DFT results

| Crystal | Space group | System | Functional | Remark | Surface energy [J/m²] | measured |
|---|---|---|---|---|---|---|
| AlFe$_6$AsN$_2$ (100) | I-42m | 7.8 Å thick layer | PBEsol | doubtful: it includes the strain energy of another functional's geometry | 2.23 | - |
| MgO | Pm-3n | (001) surface, 6.6 Å film | PBE | - | 2.19 | MgO (rock-salt, Fm-3m): surface energy 1.2 J/m² ((001) face) |